{"formula": "rutile SnO2", "sg": "P42/mnm", "case": "Pd on Sn's site, in its lowest form at each charge", "xc": "hybrid DFT (HSE06)", "remark": "the supercell may bias an open shell's anisotropy; not checked against measurements", "lowest principal value of the elastic dipole (positive if it expands the crystal) (charge -1, Fermi level at the valence band top) [eV]": -1.8, "middle principal value of the elastic dipole (positive if it expands the crystal) (charge -1, Fermi level at the valence band top) [eV]": -1.6, "highest principal value of the elastic dipole (positive if it expands the crystal) (charge -1, Fermi level at the valence band top) [eV]": 4.9}